Al2GeO5 in Cmcm, #63 by r²SCAN => crystal density 4.35 g/cm3, energy relative to the most stable decomposition products 58 meV per atom, atomisation energy per atom 5.86 eV/atom
Ga3AsTe3 in Amm2, temperature: 300 by Boltzmann equation in PET-MAD, on a structure that the potential relaxed and DFT didn't => relative coherence contribution to the lattice thermal conductivity at 300 K (BTE, machine-learned potential) 2.00 %, MLIP-BTE ratio of four-phonon to total scattering for heat-conducting modes at T = 300 K 18.0 %, phonon mean free path at 50% cumulative lattice thermal conductivity at 300 K (BTE, machine-learning potential) 17.5 nm, BTE-calculated a-axis lattice thermal conductivity κL at T = 300 K using a machine learning potential (MLP) 4.23 W/(m K), lattice contribution to the thermal conductivity along b at 300 K (Boltzmann transport, ML interatomic potential) 1.94 W/(m K), phonon thermal conductivity along the c axis at 300 K from the BTE with an ML potential 1.37 W/(m K)